DFT results

TASK on r2SCAN geometries run on substitutionally Al-doped MgZnO₂ (Pmc21), Al_Mg on 3.12% of the Mg sites, 6.6×10²⁰ cm⁻³, ordered alloy supercell, periodic charge-neutral doping, pristine r2SCAN lattice constants, SOC not included (remark: the same calculation in HSE06 missed its lab check) finished: conductivity effective mass along a for the undoped host with rigid bands filled to the same electron concentration = 0.446 m0, rigid-band optical effective mass of the undoped host along the b axis at the same electron density = 0.473 m0, optical effective mass along the c axis (undoped host, rigid bands, same electron concentration) = 0.458 m0
HSE06 on r2SCAN geometries run on amorphous 1:3:6 indium-gallium-zinc oxide, Zn atom (bonded to 4 O; 3.77 Å from the defect) at an O vacancy holding one H (charge +1; as H on metal; the missing O was bonded to 1 Ga and 3 Zn; nearest metals Zn at 1.7 Å, Zn at 2.1 Å, Ga at 2.7 Å, Zn at 2.7 Å and Ga at 3.5 Å) (remark: such values missed their lab check; a learned potential made the glass) finished: C_Q (e²qQ/h) of ⁶⁷Zn = 24.2 MHz
harmonic transition-state theory on rev-vdW-DF2 run on reaction Rh(EtCp)(chd)* → Rh(cyclo[CH2CHCHCHCHCH])(EtCp)* + H* on Rh(211) precovered with 7.9 O per nm², 1.78 nm² cell, chd: 1,3-cyclohexadiene (remark: this method missed its lab check on clean surfaces' barriers; the layer rearranges into a higher form than its reference, and a lower one may exist; may be too fast, as any rise to the separated fragments isn't counted) finished: log₁₀ of the reaction probability per gas-surface collision at 300 °C, without blocking by the layer = -3.8
PBEsol with a finer k-mesh on r2SCAN+rVV10 geometries run on a shorted capacitor of tetragonal (P4mm) PbTiO3 (001) between RuO2-ended SrRuO3(001) electrodes, 17 cation planes thick, ending in PbO, cubic perovskite SrRuO3 strained to fit the film, abrupt single-domain model, with Ca in place of all the outermost cations at its top interface (remark: not checked against measurements) finished: energy per unit area for upward polarization relative to downward = -0.09 J m-2